DFT (r2SCAN) gives ZrTi$_2$N$_3$ (Immm) (+1% biaxial strain parallel to (001)) an average volume per atom of 10.6 Å³ per atom. hybrid DFT (HSE06) predicts that PbBaZr$_2$O$_6$ (P4/mmm) (ε_[100] = +2%, uniaxial) has a calculated minimum direct band gap of 4.718 eV. HSE06@PBE gives SnSi$_5$C$_6$ (Cm) (-1.2% biaxial strain parallel to (001)) a calculated minimum direct band gap of 2.121 eV. DFT (PBEsol) predicts that Ni2PI (P3m1) has an average volume per atom of 19.0 Å³ per atom. DFT (PBEsol) gives GeSi5N8 (F-43m) an average volume per atom of 8.5 Å³ per atom. DFT (PBEsol) predicts that NbV2MoSe6 (R3) has a crystallographic density D$_x$ of 6.735 g cm⁻³, an average nearest-neighbor distance ⟨d$_{NN}$⟩ of 2.492 Å, a length of lattice vector a of 6.090 Å, a c-axis lattice parameter of 17.61 Å and an average Se-site bond length (4 nearest neighbors) of 2.521 Å. DFT (PBEsol) predicts that L11 CuPt (R-3m) has an E$_{form}$ of -0.15 eV atom⁻¹. MACE-MPA-0+D3(BJ) (machine-learned potential) gives MgCd$_3$Se$_4$ (Amm2) (ε_[100] = -1.5%, uniaxial) an average volume per atom of 28.1 Å³ per atom. r²SCAN+rVV10 predicts that HfTi3N4 (C2/m) has a density of states within about 0.2 eV of the Fermi energy of 0.406 states/eV per atom. PBE+D3(BJ) gives a two-dimensional structure of InSbSeTe$_2$ (in the BiSbSeTe$_2$ lattice) a calculated E$_{gap}$ of 0.59 eV. WC predicts that B2 AuZn (Pm$\bar{3}$m) (remark: doubtful) has a mean Fermi velocity ⟨v$_F$⟩ of 15.18 10⁵ m/s. PET-OMAD-S (machine-learned potential) predicts that Ge3Si (R3m) (-3% biaxial strain in the (10-10) plane, other dimensions held) (remark: without LO-TO splitting) has an ω$_{max}$(Γ) of 416 1/cm. DFT (LDA) predicts that PtNiGe$_2$ (P2$_1$/m) has a calculated E$_{gap}$ of 0.00 eV. DFT (PBE) gives MnFeB$_8$ (C2/m) an E$_{form}$ of -0.20 eV atom⁻¹. PET-MAD-S 1.6 (machine-learned potential) predicts that Ti2TaCu3 (P3m1) (at 5 GPa) has an average volume per atom of 14.1 Å³ per atom. DFT (PBEsol) predicts that Pb$_2$ZnS$_2$Se (P3m1) (remark: without LO-TO splitting) has an ω$_{max}$(Γ) of 241 1/cm. DFT (PBE) predicts that InAl$_3$B$_2$N$_6$ (P3m1) has a crystallographic density D$_x$ of 4.194 g cm⁻³, an average nearest-neighbor distance ⟨d$_{NN}$⟩ of 1.756 Å, a length of lattice vector a of 3.038 Å, a c-axis lattice parameter of 14.93 Å and an average In-site bond length (4 nearest neighbors) of 2.088 Å. TPSS predicts that ZrVWC$_2$ (R3m) (biaxially strained by +2.4% in the (0001) plane, cell otherwise fixed) has a calculated E$_{gap}$ of 0.00 eV. DFT (r2SCAN) gives Zr$_4$Hf$_3$N$_7$ (C2/m) (biaxially strained by +3% in the (001) plane, cell otherwise fixed) an average nearest-neighbor distance ⟨d$_{NN}$⟩ of 2.287 Å, a shortest Hf–neighbor distance in the first coordination shell of 2.250 Å and a distance from hafnium to the furthest atom in its first coordination sphere of 2.320 Å. DFT (PBE) predicts that SnSi$_3$C$_4$ (P$\bar{4}$3m) (ε_[111] = -1%, uniaxial) has a ΔE vs. the undeformed cell of 1.553 meV per atom and an axial stress under uniaxial loading (tensile positive) of -4.240 GPa. PET-OMAD-S (machine-learned potential) predicts that TiSiC$_2$ (P6$_3$mc) (remark: without LO-TO splitting) has an ω$_{max}$(Γ) of 784 1/cm. DFT (PBE) predicts that rhodium(III) oxide (R$\bar{3}$c) (-0.8% biaxial strain parallel to (0001)) has a calculated E$_{gap}$ of 0.66 eV. As measured, unstrained Rh2O3 (corundum, R-3c) has an optical gap of 1.22 eV (298 K, indirect, reflectance). MACE-MPA-0 (machine-learned potential) predicts that Ga$_6$NP$_3$Sb$_2$ (P3m1) has an isotropic shear modulus μ (Hill approximation) of 19.70 GPa, a Young's modulus (Voigt–Reuss–Hill average) of 53.50 GPa, an elastic stiffness c11 of 79.34 GPa, an elastic stiffness c12 of 56.49 GPa, an elastic stiffness c13 of 42.72 GPa and an elastic stiffness c33 of 128.7 GPa. DFT (PBEsol) predicts that La$_4$Ga$_2$N$_5$ (C2/m) has a crystallographic density D$_x$ of 6.730 g cm⁻³, an average nearest-neighbor distance ⟨d$_{NN}$⟩ of 2.082 Å, a length of lattice vector a of 13.69 Å, a unit cell dimension b of 3.619 Å, a c-axis lattice parameter of 9.904 Å and a conventional unit cell angle β of 129.7 °.